- MgIrCuAl (space group F-43m): DFT-PBEsol DOS within ~0.2 eV of E_F 0.346 states/eV per atom, average electron speed at the Fermi level 8.215 10⁵ m/s, Voigt–Reuss–Hill shear modulus 49.02 GPa, isotropic Young's modulus in the Voigt–Reuss–Hill (VRH) scheme 132.6 GPa, elastic constant C11 172.0 GPa, elastic constant C12 138.6 GPa